DFT results

With PBEsol, we obtain for Al3P2As [P-3m1] a DOS within ~0.2 eV of E_F of 0.296 states/eV per atom.
With PBE+D3(BJ), we obtain for SiO2 (silica) [P6222] (under biaxial strain of -3% in the (0001) plane, other dimensions fixed) a strain energy of 19.86 meV atom⁻¹ and a half-trace of the in-plane stress tensor (compression negative) of -8.053 GPa.
With WC, we obtain for Mo3Ga [Pm-3n] (cell parameters taken from Mn3Ga) a computed energy gap of 0.0 eV. Experiment gives unstrained Mo3Ga (A15, Pm-3n) a band gap of 0 eV (a metal, no gap).
Calculations on Sr3Ru2SnO9 [Cmmm] ((001)-plane biaxial strain: +1.5%) with PBE yield a DOS within ~0.4 eV of E_F of 0.326 states/eV per atom, a degree of spin polarisation around E_F of -22.67 %, a maximum atom-resolved spin moment of 1.427 μB and a half-trace of the in-plane stress tensor (compression negative) of 4.760 GPa.
With PBE, we obtain for Al5P3Sb2 [R3m] a mass density of 3.220 g/cm³, an average nearest-neighbor distance of 2.457 Å, an a-axis lattice constant of 4.089 Å, a unit cell dimension c of 50.36 Å and an average Sb-site bond length (4 nearest neighbors) of 2.612 Å.
Calculations on wurtzite aluminum nitride (uniaxial strain ∥ [11-20]: -2.4%) with r2SCAN+D3(BJ) yield a CBM effective mass of 0.31 m₀.
With PBE, we obtain for ScInAl4N6 [Cm] ((001)-plane biaxial strain: -3%) a longest N–neighbour distance in the first coordination sphere of 2.192 Å and an ε_zz (z normal to the (001) plane) of 2.223 %.
Calculations on MgSn3Zn2O6 [P3m1] with rVV10 yield an a-axis lattice constant of 3.404 Å, a unit cell dimension c of 19.17 Å, a mass density of 5.242 g/cm³ and an average nearest-neighbor distance of 2.097 Å.